Computed values

perovskite compound NaTaO3, (110) film at +2% biaxial strain, space group Pna21, pseudocubic axes a ≤ b, single domain at 0 K and fixed strain by DFT-PBEsol (remark: the same calculation in r2SCAN+rVV10 missed its lab check; functionals disagree on how polar it is; the cell is polar, so this may be a frozen ferroelectric's response; the soft mode is very sensitive to the pseudopotentials) => mean static permittivity 162, static permittivity normal to the film 128, static permittivity along a 169, static permittivity along b 169, static permittivity along c 147
silicon and titanium co-doped HfO2, monoclinic P21/c polymorph, 6.25% and 6.25% of cation sites respectively, stress-free, one quasi-random Hf28Si2Ti2O64 cell by DFT-HSE06 (remark: the monoclinic phase is strongly distorted; a more distorted form of the stress-free monoclinic phase is lower) => mean static permittivity (at fixed strain) 18.6, lowest principal static permittivity (at fixed strain) 15.6, middle principal static permittivity (at fixed strain) 19.1, highest principal static permittivity (at fixed strain) 21.1
BaZrO3 perovskite (1 Ga replacing Zr, 1 H interstitial, 8-f.u. cell), lowest arrangement found, stress-free, space group P1, pseudocubic axes a ≤ b ≤ c, single domain at 0 K and fixed strain by DFT (LDA) (remark: the same calculation in r2SCAN+rVV10 missed its lab check; a very soft mode makes the permittivity uncertain along one axis) => mean static permittivity 43.7, static permittivity along a 40.5, static permittivity along b 42.2, static permittivity along c 48.3
perovskite (BaTiO3)_8 cell with La occupying 1 and Na occupying 1 of the Ba positions, lowest arrangement found, stress-free, space group Cm, pseudocubic axes a ≤ b ≤ c, single domain at 0 K and fixed strain by DFT (LDA) (remark: the same calculation in r2SCAN+rVV10 missed its lab check; functionals disagree over twofold along one direction; the cell is polar, so this may be a frozen ferroelectric's response) => mean static permittivity 189, static permittivity along a 306, static permittivity along b 130, static permittivity along c 130
monoclinic (P21/c) Hf0.5Zr0.5O2 with Sr on 3.12% of the cation sites and W on 3.12% of the cation sites, stress-free, one quasi-random Hf15Zr15SrWO64 cell by DFT-PBEsol => mean static permittivity (at fixed strain) 20.3, lowest principal static permittivity (at fixed strain) 16.5, middle principal static permittivity (at fixed strain) 21.2, highest principal static permittivity (at fixed strain) 23.2
Ti-doped tetragonal Hf0.5Zr0.5O2 (P42/nmc) with 12.5% of the cation sites substituted, clamped to the polar phase's (111) plane at +2% biaxial strain, in its own lowest orientation, one quasi-random Hf14Zr14Ti4O64 cell by r2SCAN+rVV10 (remark: this method missed its lab check; the tetragonal cell is distorted, and is tetragonal only on average; linear only in small fields) => mean static permittivity (at fixed strain) 47.3, static permittivity normal to the film (at fixed strain, with its fourfold axis at about 55° to the film's normal) 37.3, lowest principal static permittivity (at fixed strain) 18.5, middle principal static permittivity (at fixed strain) 45.4, highest principal static permittivity (at fixed strain) 77.8
perovskite (BaTiO3)_8 containing 4 Ba-site Na and 4 Ti-site Nb, one quasi-random cell, stress-free, space group Cc, pseudocubic axes a ≤ b ≤ c, single domain at 0 K and fixed strain by DFT (LDA) (remark: the same calculation in r2SCAN+rVV10 missed its lab check; the cell is polar, so this may be a frozen ferroelectric's response) => mean static permittivity 87.6, static permittivity along a 110, static permittivity along b 76.3, static permittivity along c 76.3
polar orthorhombic (Pca21) HfO2 with Mg on 6.25% of the cation sites and compensating vacancies on 3.12% of the O sites, (001) film at -2% biaxial strain, one quasi-random Hf30Mg2O62 cell by r2SCAN+rVV10 (remark: not checked against measurements) => mean static permittivity (at fixed strain) 20.6, static permittivity normal to the film (at fixed strain) 23.6, mean optical permittivity 4.61, static permittivity along the long axis a (at fixed strain) 17.8, static permittivity along b (at fixed strain) 20.4, static permittivity along the polar axis c (at fixed strain) 23.6
monoclinic (P21/c) HfO2 with S on 1.56% of the anion sites, stress-free, Hf32O63S cell by r2SCAN+rVV10 => mean static permittivity (at fixed strain) 17.9, lowest principal static permittivity (at fixed strain) 14.8, middle principal static permittivity (at fixed strain) 18.6, highest principal static permittivity (at fixed strain) 20.5
t-phase Hf0.75Zr0.25O2 (P42/nmc) with 3.12% Mg (cation-site basis) and 1.56% compensating O vacancies (O-site basis), stress-free, one quasi-random Hf23Zr8MgO63 cell by DFT-r2SCAN (remark: the same calculation in r2SCAN+rVV10 missed its lab check; functionals disagree widely) => mean static permittivity (at fixed strain) 94.1, lowest principal static permittivity (at fixed strain) 18.8, middle principal static permittivity (at fixed strain) 112.5, highest principal static permittivity (at fixed strain) 151.1
polar orthorhombic (Pca21) HfO2 with La on 3.12% of the cation sites and H on 1.56% of the anion sites, stress-free, one quasi-random Hf31LaO63H cell by DFT-r2SCAN => mean static permittivity (at fixed strain) 21.8, static permittivity along the long axis a (at fixed strain) 19.3, static permittivity along b (at fixed strain) 23.7, static permittivity along the polar axis c (at fixed strain) 22.5
Ruddlesden-Popper Sr4Ti3O10 with 1 Ca for Sr in 2 formula units, stress-free, space group P1, the ideal Ruddlesden-Popper cell's axes a ≤ b, single domain at 0 K and fixed strain by r2SCAN+rVV10 with PBEsol's Born charges and ε∞ (remark: this method missed its lab check; the cell is polar, so this may be a frozen ferroelectric's response) => mean static permittivity 146, static permittivity along a 228, static permittivity along b 169, static permittivity along c 40.8
monoclinic (P21/c) ZrO2 with Y on 3.12% of the cation sites and Cl on 1.56% of the anion sites, stress-free, one quasi-random Zr31YO63Cl cell by DFT-HSE06 => mean static permittivity (at fixed strain) 19.7, lowest principal static permittivity (at fixed strain) 16.6, middle principal static permittivity (at fixed strain) 20.3, highest principal static permittivity (at fixed strain) 22.1
perovskite (BaTiO3)_8 cell with In occupying 1 and Nb occupying 1 of the Ti positions, lowest arrangement found, stress-free, space group Cm, pseudocubic axes a ≤ b ≤ c, single domain at 0 K and fixed strain by DFT (LDA) (remark: the same calculation in r2SCAN+rVV10 missed its lab check; the cell is polar, so this may be a frozen ferroelectric's response) => mean static permittivity 71.3, static permittivity along a 89.2, static permittivity along b 89.2, static permittivity along c 35.6
monoclinic (P21/c) HfO2 with S on 6.25% of the anion sites, stress-free, Hf32O60S4 cell by DFT-PBEsol => mean static permittivity (at fixed strain) 20.5, lowest principal static permittivity (at fixed strain) 17.3, middle principal static permittivity (at fixed strain) 21.1, highest principal static permittivity (at fixed strain) 23.2
tetragonal (P42/nmc) Hf0.5Zr0.5O2 with Gd on 6.25% of the cation sites, Ti on 3.12% of the cation sites and compensating vacancies on 1.56% of the O sites, stress-free, one quasi-random Zr15Hf14Gd2TiO63 cell by DFT (LDA) (remark: the same calculation in r2SCAN+rVV10 missed its lab check) => mean static permittivity (at fixed strain) 35.8, lowest principal static permittivity (at fixed strain) 23.3, middle principal static permittivity (at fixed strain) 41.4, highest principal static permittivity (at fixed strain) 42.9
polar orthorhombic (Pca21) Hf0.5Zr0.5O2 with Y on 9.38% of the cation sites and V on 9.38% of the cation sites, stress-free, one quasi-random Hf13Zr13Y3V3O64 cell by DFT-HSE06 (remark: the polar phase is strongly distorted) => mean static permittivity (at fixed strain) 30.2, static permittivity along the long axis a (at fixed strain) 23.5, static permittivity along b (at fixed strain) 31.8, static permittivity along the polar axis c (at fixed strain) 35.4
Hf0.5Zr0.5O2 in the polar orthorhombic Pca2_1 structure with Al replacing 3.12% and Gd replacing 3.12% of the cations, charge-balanced by vacancies on 1.56% of the O sites, stress-free, one quasi-random Hf15Zr15AlGdO63 cell by DFT-r2SCAN => mean static permittivity (at fixed strain) 24.0, static permittivity along the long axis a (at fixed strain) 19.9, static permittivity along b (at fixed strain) 25.8, static permittivity along the polar axis c (at fixed strain) 26.3
a (110) superlattice of perovskite SrTiO3 and SrHfO3, 3 and 1 cation planes in turn, stress-free, space group P21, pseudocubic axes a ≤ b, single domain at 0 K and fixed strain by DFT (LDA) (remark: the same calculation in r2SCAN+rVV10 missed its lab check; the cell is polar, so this may be a frozen ferroelectric's response; omits the quantum motion that keeps real SrTiO3 non-polar) => mean static permittivity 79.6, static permittivity normal to the layers 75.9, static permittivity along a 99.8, static permittivity along b 82.9, static permittivity along c 56.1
aluminum and phosphorus co-doped Hf0.5Zr0.5O2, monoclinic P21/c polymorph, 6.25% and 6.25% of cation sites respectively, stress-free, one quasi-random Hf14Zr14Al2P2O64 cell by DFT (LDA) (remark: a more distorted form of the stress-free monoclinic phase is lower) => mean static permittivity (at fixed strain) 17.3, lowest principal static permittivity (at fixed strain) 14.9, middle principal static permittivity (at fixed strain) 17.3, highest principal static permittivity (at fixed strain) 19.6
cation–anion codoped Pca2₁ ZrO2 (Y on 6.25% of cation sites, H on 3.12% of anion sites), stress-free, one quasi-random Zr30Y2O62H2 cell by DFT-r2SCAN => mean static permittivity (at fixed strain) 25.5, static permittivity along the long axis a (at fixed strain) 21.3, static permittivity along b (at fixed strain) 27.0, static permittivity along the polar axis c (at fixed strain) 28.1
6.25 cat.% La-doped monoclinic (P21/c) HfO2 with charge-compensating vacancies on 1.56% of the oxygen sites and the dopants filling consecutive cation planes perpendicular to the c axis of the polar phase, stress-free, Hf30La2O63 cell by DFT-r2SCAN => mean static permittivity (at fixed strain) 18.3, lowest principal static permittivity (at fixed strain) 15.4, middle principal static permittivity (at fixed strain) 19.0, highest principal static permittivity (at fixed strain) 20.6
layered Ruddlesden-Popper perovskite Ba4Zr3O10, (001) film at 0% biaxial strain, space group Cmce, the ideal Ruddlesden-Popper cell's axes a ≤ b, single domain at 0 K and fixed strain by DFT-PBEsol (remark: not checked against measurements; its symmetry isn't settled) => mean static permittivity 45.7, static permittivity normal to the film 30.3, static permittivity along a 53.4, static permittivity along b 53.4, static permittivity along c 30.3
polar orthorhombic HfO2 (space group 29) with cation-site Y at 12.5% and compensating O vacancies on 3.12% of the O sublattice, (001) film at +2% biaxial strain, one quasi-random Hf28Y4O62 cell by r2SCAN+rVV10 (remark: not checked against measurements) => mean static permittivity (at fixed strain) 23.6, static permittivity normal to the film (at fixed strain) 25.5, mean optical permittivity 4.57, static permittivity along the long axis a (at fixed strain) 20.1, static permittivity along b (at fixed strain) 25.1, static permittivity along the polar axis c (at fixed strain) 25.5